Simulation summary

Crystal  Symmetry  Functional  Result
Sc4AgZnGa2  R-3m  r2SCAN  elastic tensor component C11 165 GPa; elastic tensor component C12 53.4 GPa; elastic tensor component C13 39.8 GPa; elastic tensor component C33 180 GPa; elastic tensor component C44 41.7 GPa; elastic tensor component C14 -19.9 GPa
BaSrGa3  Cmcm  r2SCAN  elastic tensor component C44 15.4 GPa; elastic tensor component C55 24.2 GPa; elastic tensor component C66 20.3 GPa
CdSb  Pbca  r2SCAN+rVV10  elastic tensor component C11 73.7 GPa; elastic tensor component C12 37.2 GPa; elastic tensor component C13 32.3 GPa; elastic tensor component C22 86.5 GPa; elastic tensor component C23 34.5 GPa; elastic tensor component C33 78.4 GPa
ZrMo2O8  C2/m  r2SCAN+rVV10  elastic tensor component C46 -18.1 GPa